| compound | space group | case | method | unit cell dimension a [Å] | b [Å] | c-axis length [Å] | average nearest-neighbor distance at the 6-coordinate dopant site [Å] | volumetric strain based on volume per atom [%] |
|---|---|---|---|---|---|---|---|---|
| monoclinic BiPO$_5$ | Cc, no. 9 | Ge$_\text{Bi}$, 1 in 6 | DFT-PBE | 5.190 | 17.89 | 4.525 | 2.326 | -1.418 |